DFT results

hybrid DFT (HSE06) run on O-site C with added H close to the a-SiO2/a-InGaZnO4 interface, 1.2 Å into the amorphous SiO2 from interface 1 (remark: one site in one model; a metastable level; the passivant doesn't stay bonded at the defect; the defect moves or rebonds away from this site; a nearby site is lower; a lower state of another sort isn't counted; includes a wider rearrangement of the stack; an unsure charge correction; this method missed its lab check) finished: transition level above valence band of amorphous InGaZnO4 (+4/+3) = 2.10 eV